First-principles data

## Pt5NiGe2Si2 (Cm), -3% biaxial strain in the (001) plane
WC results
remark: doubtful: it includes the strain energy of another functional's geometry
strain energy: 38.50 meV atom⁻¹

## VTaTiC3 (P3m1)
r²SCAN results
near-Fermi-level density of states (DOS, window half-width ≈ 0.2 eV): 0.309 states/eV per atom

## InGaSeTe (R3m), +1.5% (0001) biaxial strain, out-of-plane dimension fixed
LDA results
calculated minimum direct energy gap: 0.251 eV

## ordered W0.5Mo0.5 (Cmme), 6 GPa
PET-OMat-S (machine-learned potential) results
V/N: 16 Å3/atom